Computed values

Calculations on As on the Ga site near the interface of Al2O3 on As-terminated In0.5Ga0.5As(001) (d = 5.4 Å from interface 2 into In0.5Ga0.5As, bottom As-terminated (001) face of In0.5Ga0.5As facing Al2O3, 4-fold As coordination) with HSE (remark: one site in one model; one charge is only metastable; not converged with the cell's size; this method missed its lab check) yield an Et − Ev (-1/-2), a-Al2O3 of 4.24 eV and a trap depth below the conduction band of amorphous Al2O3, -1/-2 transition of 1.19 eV.
With HSE, we obtain for interstitial O near the interface of amorphous Al2O3 on amorphous SiO2 (2.6 Å into the amorphous Al2O3 from interface 1, bonded to 1 Al + 1 Si at charge +1, bonded to 1 Al + 1 Si at charge -2) (remark: one site in one model; the glass itself may hold the carrier; includes a wider rearrangement of the stack; the defect moves or rebonds away from this site; not converged with the cell's size; its depth differs with its charge; this method missed its lab check) an Et − Ev (+1/-1), a-Al2O3 of 0.92 eV, a trap depth below the conduction band of amorphous Al2O3, +1/-1 transition of 4.51 eV, an Et − Ev (+1/-1), a-SiO2 of 1.45 eV and a trap depth below the conduction band of amorphous SiO2, +1/-1 transition of 6.03 eV.
With HSE06+D3(BJ), we obtain for an O vacancy in the near-interface region of amorphous Al2O3 on a single WSe2 layer (4.1 Å deep in the a-Al2O3 layer measured from interface 1, bonded to 4 Al) (remark: one site in one model; one charge is only metastable; the glass itself may hold the carrier; includes a wider rearrangement of the stack; not converged with the cell's size; an unsure charge correction; a lower structure may be missing; this method missed its lab check) an Et − Ev (+2/0), a-Al2O3 of 4.50 eV and a trap depth below the conduction band of amorphous Al2O3, +2/0 transition of 0.94 eV.
With HSE, we obtain for an O vacancy near the interface of amorphous HfO2 on amorphous Al2O3 (4.1 Å into the amorphous HfO2 from interface 1, at a site bonded to 3 Hf) (remark: one site in one model; the glass itself may hold the carrier; this method missed its lab check) an Et − Ev (-1/-2), a-Al2O3 of 5.26 eV and a trap depth below the conduction band of amorphous Al2O3, -1/-2 transition of 0.18 eV.
With HSE, we obtain for a Si vacancy near the interface of Al2O3 on 4H-SiC(0001) (5.9 Å into the 4H-SiC from interface 1, the Si face, (0001), of 4H-SiC against Al2O3, at a site bonded to 4 C) (remark: one site in one model; this method missed its lab check) an Et − Ev (-2/-3), a-Al2O3 of 4.20 eV and a trap depth below the conduction band of amorphous Al2O3, -2/-3 transition of 1.24 eV.
Calculations on N-on-O substitutional defect near the amorphous Al2O3/amorphous InGaZnO4 heterointerface (6.6 Å deep in the a-InGaZnO4 layer measured from interface 2, bonded to 2 Ga, 1 In and 1 Zn) with HSE (remark: one site in one model; a metastable level; the glass itself may hold the carrier; includes a wider rearrangement of the stack; not converged with the cell's size; an unsure charge correction; its depth differs with its charge; this method missed its lab check) yield an Et − Ev (+2/+1), a-Al2O3 of 1.86 eV and a trap depth below the conduction band of amorphous Al2O3, +2/+1 transition of 3.57 eV.
Calculations on interstitial O near the interface of amorphous Al2O3 on amorphous InGa3Zn2O8 (4.4 Å into the amorphous InGa3Zn2O8 from interface 1, bonded to 1 In + 2 O at charge +2, bonded to 1 Ga + 1 In + 1 Zn at charge -2) with HSE (remark: one site in one model; its depth differs with its charge; this method missed its lab check) yield an Et − Ev (+1/0), a-Al2O3 of 0.98 eV and a trap depth below the conduction band of amorphous Al2O3, +1/0 transition of 4.45 eV.